First-principles data

RPBE at r²SCAN's lattice predicts that a pair made of La-site Hf and O-site N in hexagonal La2O3 (P-3m1) (charge -2, at a 4-fold site of O, C1 but nearly Cs symmetry, local vibrational mode: the highest of 2, mainly a stretch of Hf-N) (remark: its lab check passed, but had no case like this) has a harm. freq. of 675 cm⁻¹.